DFT results

When Ba2Al3GaSe8 in #6 is calculated with AM05 (remark: doubtful: it includes the strain energy of another functional's geometry), the energy of mixing from BaGa2Se4 and BaAl2Se4 in the Cccm structure is 0.309 meV/atom.